Computed values

formula & space group & method & calculated energy band gap [eV] \\
\hline
Sr$_{3}$MnTiO$_{7}$ & I4mm & r2SCAN & 1.01 \\
Ba$_{3}$Sb$_{2}$O$_{8}$ & R$\bar{3}$m & HSE06 & 4.67 \\